r2SCAN+rVV10 predicts that Ba5Sb3F (No. 140) has a hydrostatic pressure coefficient of the energy gap of -75.5 meV/GPa, a calculated dE_g/d ln V of 2.24 eV, a calculated volume deformation potential of the minimum direct band gap of 2.74 eV and a bulk modulus of elasticity of 29.7 GPa.
r2SCAN+rVV10 gives Ag2SnSe3 (No. 36) a hydrostatic pressure coefficient of the energy gap of 11.4 meV/GPa, a calculated dE_g/d ln V of -0.55 eV, a calculated volume deformation potential of the minimum direct band gap of -0.55 eV and a bulk modulus of elasticity of 48.6 GPa.
r2SCAN predicts that AgAl3As2Se2 (No. 115) has a hydrostatic pressure coefficient of the energy gap of 64.1 meV/GPa, a calculated dE_g/d ln V of -4.26 eV, a calculated volume deformation potential of the minimum direct band gap of -4.26 eV and a bulk modulus of elasticity of 66.4 GPa.
r2SCAN gives Ba7Nb(BO3)6 (No. 148) a hydrostatic pressure coefficient of the energy gap of 5.3 meV/GPa, a calculated dE_g/d ln V of -0.33 eV, a calculated volume deformation potential of the minimum direct band gap of -0.41 eV and a bulk modulus of elasticity of 62.0 GPa.
r2SCAN gives Pb2Zn3(PO4)2(TeO3)2 (No. 14) a hydrostatic pressure coefficient of the energy gap of -7.2 meV/GPa, a calculated dE_g/d ln V of 0.47 eV, a calculated volume deformation potential of the minimum direct band gap of -0.11 eV and a bulk modulus of elasticity of 65.6 GPa.
r2SCAN+rVV10 predicts that C7H10Al3FNO12P3 (No. 2) has a hydrostatic pressure coefficient of the energy gap of 72.8 meV/GPa, a calculated dE_g/d ln V of -3.59 eV, a calculated volume deformation potential of the minimum direct band gap of -3.42 eV and a bulk modulus of elasticity of 49.3 GPa.
r2SCAN gives spinel CuAl5S8 a hydrostatic pressure coefficient of the energy gap of 8.8 meV/GPa, a calculated dE_g/d ln V of -0.86 eV, a calculated volume deformation potential of the minimum direct band gap of -0.93 eV and a bulk modulus of elasticity of 97.8 GPa.
r2SCAN predicts that thortveitite-type Ca2As2O7 has a hydrostatic pressure coefficient of the energy gap of 50.8 meV/GPa, a calculated dE_g/d ln V of -4.43 eV, a calculated volume deformation potential of the minimum direct band gap of -4.35 eV and a bulk modulus of elasticity of 87.3 GPa.
In the lab, SiO2 (amorphous, fused silica) shows a bulk modulus of 37 GPa (approximate value). r2SCAN predicts that SiO2 (R-3) has a hydrostatic pressure coefficient of the energy gap of 164 meV/GPa, a calculated dE_g/d ln V of -1.11 eV, a calculated volume deformation potential of the minimum direct band gap of -2.30 eV and a bulk modulus of elasticity of 6.7 GPa.
r2SCAN+rVV10 predicts that BaLaS2F (P4/nmm) has a hydrostatic pressure coefficient of the energy gap of -56.1 meV/GPa, a calculated dE_g/d ln V of 3.13 eV, a calculated volume deformation potential of the minimum direct band gap of 3.13 eV and a bulk modulus of elasticity of 55.8 GPa.
r2SCAN predicts that SrCu3Zr4O12 (No. 204) has a hydrostatic pressure coefficient of the energy gap of 2.5 meV/GPa, a calculated dE_g/d ln V of -0.50 eV, a calculated volume deformation potential of the minimum direct band gap of -0.35 eV, a d ln μ/d ln V of the magnetic moment μ of 0.14 and a bulk modulus of elasticity of 201 GPa.
r2SCAN predicts that Ba2BiNbO6 (No. 12) has a hydrostatic pressure coefficient of the energy gap of -29.0 meV/GPa, a calculated dE_g/d ln V of 3.88 eV, a calculated volume deformation potential of the minimum direct band gap of 3.88 eV and a bulk modulus of elasticity of 133 GPa.
r2SCAN predicts that NaBa2ReO6 (Fm-3m) has a hydrostatic pressure coefficient of the energy gap of 6.8 meV/GPa, a calculated dE_g/d ln V of -0.64 eV, a calculated volume deformation potential of the minimum direct band gap of -0.68 eV and a bulk modulus of elasticity of 93.9 GPa.
r2SCAN predicts that BiCrO4F (C2/m) has a hydrostatic pressure coefficient of the energy gap of -88.3 meV/GPa, a calculated dE_g/d ln V of 4.69 eV, a calculated volume deformation potential of the minimum direct band gap of 3.89 eV and a bulk modulus of elasticity of 53.0 GPa.
r2SCAN+rVV10 gives CsFe2Se3 (No. 63) a hydrostatic pressure coefficient of the energy gap of -44.4 meV/GPa, a calculated dE_g/d ln V of 0.84 eV, a calculated volume deformation potential of the minimum direct band gap of 0.85 eV, a d ln μ/d ln V of the magnetic moment μ of 0.18 and a bulk modulus of elasticity of 18.9 GPa.
r2SCAN predicts that monoclinic Rb2KScF6 has a hydrostatic pressure coefficient of the energy gap of 146 meV/GPa, a calculated dE_g/d ln V of -5.61 eV, a calculated volume deformation potential of the minimum direct band gap of -5.64 eV and a bulk modulus of elasticity of 38.3 GPa.
r2SCAN gives Sr3V2S8 (No. 166) a hydrostatic pressure coefficient of the energy gap of -25.2 meV/GPa, a calculated dE_g/d ln V of 1.09 eV, a calculated volume deformation potential of the minimum direct band gap of 1.31 eV and a bulk modulus of elasticity of 43.4 GPa.
r2SCAN+rVV10 gives TeF4 (No. 19) a hydrostatic pressure coefficient of the energy gap of -23.6 meV/GPa, a calculated dE_g/d ln V of 0.45 eV, a calculated volume deformation potential of the minimum direct band gap of 0.65 eV and a bulk modulus of elasticity of 19.2 GPa.
r2SCAN+U predicts that ZnVO3 (No. 63) has a hydrostatic pressure coefficient of the energy gap of 6.7 meV/GPa, a calculated dE_g/d ln V of -0.90 eV, a calculated volume deformation potential of the minimum direct band gap of -0.74 eV, a d ln μ/d ln V of the magnetic moment μ of 0.34 and a bulk modulus of elasticity of 133 GPa.
r2SCAN+rVV10 predicts that SrCuSb (No. 194) has a hydrostatic pressure coefficient of the energy gap of -0.4 meV/GPa, a calculated dE_g/d ln V of 0.02 eV, a calculated volume deformation potential of the minimum direct band gap of -0.66 eV and a bulk modulus of elasticity of 53.1 GPa.
r2SCAN+U predicts that Nd2NiO4 (I4/mmm) (remark: 4f levels left out; 4f moments left out) has a hydrostatic pressure coefficient of the energy gap of -35.2 meV/GPa, a calculated dE_g/d ln V of 5.96 eV, a calculated volume deformation potential of the minimum direct band gap of 4.62 eV, a d ln μ/d ln V of the magnetic moment μ of 0.12 and a bulk modulus of elasticity of 170 GPa.
r2SCAN gives CuRhS2 (No. 11) a hydrostatic pressure coefficient of the energy gap of -9.9 meV/GPa, a calculated dE_g/d ln V of 0.99 eV, a calculated volume deformation potential of the minimum direct band gap of 0.95 eV and a bulk modulus of elasticity of 101 GPa.
r2SCAN+rVV10 gives Cs2SnI6 (No. 225) a hydrostatic pressure coefficient of the energy gap of -204 meV/GPa, a calculated dE_g/d ln V of 2.83 eV, a calculated volume deformation potential of the minimum direct band gap of 2.83 eV and a bulk modulus of elasticity of 13.9 GPa.
r2SCAN predicts that Ca4AsPO (No. 107) has a hydrostatic pressure coefficient of the energy gap of -30.3 meV/GPa, a calculated dE_g/d ln V of 1.91 eV, a calculated volume deformation potential of the minimum direct band gap of 1.20 eV and a bulk modulus of elasticity of 63.0 GPa.